Simulation summary

| Compound | Space group | System | measured | Method | Remark | Result |
|---|---|---|---|---|---|---|
| CsSnI2Br perovskite | #123 | - | - | r2SCAN+D3(BJ) | - | formation energy -1.35 eV/atom |
| α-GeTe | - | +3% isotropic strain within the (0001) plane | unstrained GeTe (rhombohedral, R3m): highest zone-centre phonon 123 cm⁻¹ (A1 mode, Raman) | PBE | without LO-TO splitting | highest zone-center phonon 119 cm-1 |
| BaSrZr2O6 | #25 | - | - | SevenNet-0 (machine-learned potential) | - | shear modulus (Hill average) 74.75 GPa; Young's modulus (Hill average) 191.1 GPa; Poisson's ratio (Hill average) 0.278; longitudinal speed of sound in a polycrystal 6.638 km/s; transverse speed of sound in a polycrystal 3.679 km/s; elastic Debye temperature 493.2 K |
| w-BN | - | -3% [11-20] uniaxial strain, lateral dimensions fixed | - | non-SCC DFTB (tight binding) | - | energy relative to the unstrained cell 13.60 meV/atom; uniaxial stress, positive in tension -23.93 GPa |
| TaW2Mo | P2/m | +1.5% biaxial strain in the (001) plane | - | RPBE | - | density of states within about 0.2 eV of the Fermi level 0.396 states/eV per atom; mean Fermi velocity 7.383 10⁵ m/s |
| LiCu2CrO3 | #136 | - | - | PBE+U | - | largest spin moment on one atom 3.450 μB |
| polar orthorhombic ZrO2 | - | - | - | WC | doubtful | electron effective mass 1.82 m_e |
| CaLaV2O6 | #4 | - | - | PBE+U | - | lattice constant a 5.534 Å; lattice constant b 5.476 Å; lattice constant c 7.842 Å; β of the conventional cell 90.50 ° |